DFT-r2SCAN gives TlHP2O7 in P21/c a valence-band separation Ev1 − Ev2 of 0.00 eV.
r²SCAN+rVV10 predicts that Na₃Ba₂SrAs₂P in Amm2 has a valence-band separation Ev1 − Ev2 of 0.19 eV.
DFT-r2SCAN predicts that dolomite-type MgCd(CO3)2 in R-3 has a valence-band separation Ev1 − Ev2 of 0.02 eV.
DFT-r2SCAN gives AcAlH₆ in R3̄m a valence-band separation Ev1 − Ev2 of 0.40 eV.
DFT-r2SCAN gives K₂PO₃F in Pnma a valence-band separation Ev1 − Ev2 of 0.00 eV.
r²SCAN+rVV10 gives AuBrF₂ in C2/m a valence-band separation Ev1 − Ev2 of 0.11 eV.
DFT-r2SCAN gives Na3Ga2RhO6 in C2/m a valence-band separation Ev1 − Ev2 of 0.01 eV.
r²SCAN+rVV10 gives Rb₅GaCl₆ in C2/m a valence-band separation Ev1 − Ev2 of 1.10 eV.